Crystal; System; Functional; Remark; Result
clean (100)-oriented TiN surface; "C atom (bonded to H and 2 C; one of 5 alike) of intact adsorbed PhSH, surface coverage 0.86 nm⁻²"; r²SCAN ΔSCF on r²SCAN+rVV10 geometries; its lab check passed, but had no case like this; Fermi-referenced C 1s XPS binding energy calibrated to a single measured peak 285.04 eV
aqueous cleavage of the Ge-O bond of Ge(OH)3-OSiH3 (a cluster model of SiGe's oxide) by acetic acid; 3 additional explicit H₂O, etchant at 1 mol L⁻¹, associative reaction path; ωB97M-V/SMD//B3LYP-D4; this method missed its lab check; "ΔGRC relative to isolated reactants (T = 25 °C) 20.8 kJ mol⁻¹; G_rel of the 1st intermediate (adduct, T = 25 °C, referenced to separated reactants) 38.5 kJ mol⁻¹; ΔG of TS2 vs. separated reactants (H transfer, 25 °C) 53.2 kJ mol⁻¹; relative Gibbs energy of the adduct INT2 (25 °C, separated reactants as zero) 48.1 kJ mol⁻¹; Gibbs free energy change from the isolated reactants to transition state 3 (germanium–oxygen bond scission) at 25 °C 49.7 kJ mol⁻¹; ΔG of the product complex vs. separated reactants (25 °C) 35.3 kJ mol⁻¹"
amorphous indium gallium zinc oxide with an atomic ratio of In:Ga:Zn = 1:3:6; O atom (neighbours Zn at 1.86 Å (which has 4 O), Zn at 1.90 Å (4 O), Zn at 1.92 Å (4 O)), quenched structure 1, no defects, broadening of 1 eV, energy axis shifted so the ZnO peak matches experiment; r²SCAN with a full core hole; "such values missed their lab check; a learned potential made the glass"; "E_onset (O K-edge, σ = 0.25 Mb) 531.66 eV; centroid energy of the O K-edge absorption spectrum between 528 and 548 eV 538.45 eV; position of the 1st of 3 absorption peaks at the O K edge 534.4 eV; O K-edge absorption peak energy (2nd of 3 peaks) 536.9 eV; hν at O K-edge XAS peak 3 of 3 542.7 eV"
bare RuAl(110); "surface Ru atom (bonded to 6 Al and 4 Ru, and to W and Cl of the adsorbate; 0.2 Å above the adsorbate-free surface's top heavy atom; one of 2 alike) beside reacted WCl6 (split into Cl4W (on Al and Ru) and 2 × Cl (on Al and Ru)), coverage 1.00 per nm²"; RPBE ΔSCF on r²SCAN+rVV10 geometries; "its lab check passed, but had no case like this; other products may be lower"; Ru 3d5/2 chemical shift referenced to the substrate's own Ru 3d5/2 line 0.78 eV
hydrogen-passivated Ge(100)-2×1 surface with one hydrogen atom on each dimer atom; etch step (*Ge)2(*GeH)GeH + HBr(g) → (*Ge)2GeHBr + *GeH2 (HBr breaking the Ge-Ge dimer bond), periodic slab with a lateral area of 1.28 nm²; r²SCAN+rVV10; its k-points omit Γ, so the gap may be too wide; "slab HOMO energy vs. vacuum before the reaction step -4.92 eV; E_LUMO − E_vac of the slab before reaction -3.54 eV"
monoclinic HfO₂; Sc incorporated on the Hf sublattice (ScHf), N↑ − N↓ equivalent to 1 μB at q = 0 and 0 μB at q = -1; DD-r²SCAN; "the same atoms are lower as another defect; from an extrapolated curve; such values missed their lab check"; "relaxation energy in charge state 0, from the equilibrium geometry of charge state -1 1.11 eV; Huang–Rhys factor S for relaxation in charge state 0 from the geometry of charge state -1 32"
one Ga adatom on free-standing graphene with a H-saturated four-atom hole (one C and its three neighbours removed), one H per each of 6 edge atoms; -; rev-vdW-DF2 on r²SCAN+rVV10 geometries; not checked against measurements; activation energy for penetration of the sheet from the site where it lands 1.58 eV
low-cristobalite SiO₂ (101) facet terminated by single silanols at 4.9/nm²; "Si atom (in C3H7Cl2Si; bonded to C and 2 Cl, and to O of the surface) of the adsorbed product of the step O-H* + Si(nPr)Cl3 → O-Si(nPr)Cl2* + HCl, surface coverage 0.61 nm⁻²"; HSE06 ΔSCF on r²SCAN+rVV10 geometries; "not checked against measurements; the product may have lower forms"; core-level Si 2p3/2 binding-energy shift (relative to Si bonded to C and 3 Cl in gaseous Si(nPr)Cl3) -0.41 eV